First-principles data

RPBE//r²SCAN+rVV10 gives the reaction O-H* + Ni(EtCp)2 → O-Ni(EtCp)* + EtCpH (first ligand exchange) on α-cristobalite SiO2(101) with 4.9 single silanols per nm² (1.63 nm² cell) (remark: r2SCAN+rVV10 missed its lab check on barriers; a higher saddle may lie on the way) an activation energy with respect to the adsorbed reactant of 1.37 eV, a TS energy vs. separated reactants of 1.72 eV, an activation energy of the reverse reaction starting from the adsorbed products of 0.46 eV and an effective energy barrier including the desorption step (largest climb from any state to any later state) of 1.72 eV.